With LDA, we obtain for MgZnO2 [P-6m2, #187] (+3% biaxial strain parallel to (10-10), zero out-of-plane strain) an elastic strain energy of 18.69 meV atom⁻¹ and a half-trace of the in-plane stress tensor (compression negative) of 8.976 GPa.
With revPBE0+SOC, we obtain for SnGe3Si2N8 [R3m, #160] a calculated energy gap of 4.1 eV.
Calculations on 15R-ZnS (uniaxial strain ∥ [1-100]: -4.5%) with r2SCAN yield a lattice constant a of 3.699 Å, a lattice parameter c of 47.12 Å, a density of 4.212 g cm⁻³, a mean nearest-neighbor separation of 2.308 Å, a d_min(S–first shell) of 2.308 Å and a maximum first-shell bond length around sulfur of 2.330 Å. As measured, unstrained ZnS (15R, R3m) has a = 3.82, c = 46.8 Å (hexagonal axes). As measured, unstrained ZnS (phase not stated) has a density of 4.08 g/cm³ (CVD).
With LDA, we obtain for CsRbK2I4 [P2/m, #10] a calculated smallest valence-to-conduction band gap at the same k-point of 3.747 eV.
Calculations on 1T-PdS2 [P-3m1, #164] with rVV10 yield a density of electronic states g(E) within roughly 0.4 eV on either side of the Fermi level of 0.358 states/eV per atom and an ω_max(Γ) of the simulation cell of 305.3 cm^-1.
Calculations on Ni5In [Cmmm, #65] with PBEsol yield a heat of formation of 0.0 eV/atom.
Calculations on LaCu2GeSi [I4mm, #107] with r2SCAN yield a ρph(300 K) in the ab plane of 14.70 μΩ-cm, a c-axis resistivity due to electron-phonon scattering at 300 K of 13.39 μΩ-cm, an electron-phonon coupling parameter of 0.305 and an electronic mean free path ℓ at 300 K of 11.86 nm.
With PBEsol, we obtain for YAuZnAl2 [I4mm, #107] (fixed YCuZnAl2 cell) a density of electronic states g(E) within roughly 0.2 eV on either side of the Fermi level of 0.374 states/eV per atom, a directionally averaged bare plasma frequency of 5.480 eV, an unscreened plasma energy in the basal plane of 5.599 eV, a c-axis Drude plasma frequency of 5.233 eV, a directionally averaged resistivity–mean free path product of 12.57 10⁻¹⁶ Ω m² and a bulk resistivity × MFP, basal plane of 12.13 10⁻¹⁶ Ω m².
With PBEsol, we obtain for Li4SrP2 [R-3m, #166] a volume per atom of 17 Å^3/atom.
Calculations on CaInO6I [P312] with PBEsol yield a directional harmonic mean hole mass ⟨1/mh*⟩⁻¹ of 4.122 mₑ, a polycrystalline shear modulus in the Voigt-Reuss-Hill approximation of 44.41 GPa, a modulus of elasticity (Hill average) of 115.1 GPa, a c11 of 207.6 GPa and a c12 of 107.1 GPa.
Calculations on BaAl [Imma, #74] with PBEsol yield a volume per atom of 32 Å^3/atom.
Calculations on CsK4H5 [C2/m, #12] with LDA yield a volume per atom of 21 Å^3/atom.
Calculations on In2AlGaSe4 [I-42m] with MS2 yield a calculated energy gap of 0.0 eV.
With PBEsol, we obtain for ZrPtGe2 [P4/nmm, #129] (fixed ZrCoGe2 cell) a resistivity ρ at 300 K of 21 μΩ-cm.
With r2SCAN, we obtain for Na2TlPSe4 [I-42m, #121] a volume per atom of 28 Å^3/atom.
With r2SCAN+rVV10, we obtain for RhPd [P4/mmm] (on the lattice of RhNi) a density of electronic states g(E) within roughly 0.2 eV on either side of the Fermi level of 1.154 states/eV per atom and an average Fermi velocity of 4.896 10⁵ m/s.
With optB88-vdW, we obtain for MgSrCu2 [P6_3/mmc, #194] a density of electronic states g(E) within roughly 0.2 eV on either side of the Fermi level of 0.458 states/eV per atom.
Calculations on ScRhPdCd [F-43m] (on the lattice of ScRhNiCd) with HSE06 (remark: without LO-TO splitting) yield a highest-frequency Γ mode without LO–TO splitting of 236 cm^-1.
Calculations on RuTe2 [Pa-3] (at 3 GPa) with LDA yield a Poisson's ratio (Voigt–Reuss–Hill average) of 0.264, an aggregate compressional wave velocity VP of 5.336 km s⁻¹, a transverse sound velocity vt of the polycrystalline aggregate of 3.022 km s⁻¹ and a θD^el of 363.3 K.
Calculations on SrPtGa [P-6m2, #187] with WC yield a calculated energy gap of 0.0 eV.
Calculations on Sr4P2BrI [R-3m, #166] with r2SCAN yield a lowest zone-center optical phonon frequency (negative if imaginary) of 38.93 cm^-1, a mean clamped-ion dielectric constant of 4.958 and a directionally averaged long-wavelength refractive index of 2.227.
Calculations on Mo6PtCu [Pm-3, #200] with vdW-DF-C09 (remark: doubtful: it includes the strain energy of another functional's geometry) yield a heat of formation of 0.0 eV/atom.
Calculations on InGaN2 [R3m, #160] with PBEsol yield a volume per atom of 13 Å^3/atom.
Calculations on CaMg2P2 [P-3m1, #164] with r2SCAN yield a volume per atom of 22 Å^3/atom.